Computed values

| compound | space group | system | theory | remark | energy relative to the Cm ordering with 25% unlike pairs [meV atom⁻¹] |
|---|---|---|---|---|---|
| Nb<sub>3</sub>AsP<sub>2</sub> | Cm, no. 8 | Cm ordering, 42% unlike pairs | GGA-PBE | doubtful: it includes the strain energy of another functional's geometry | 4.301 |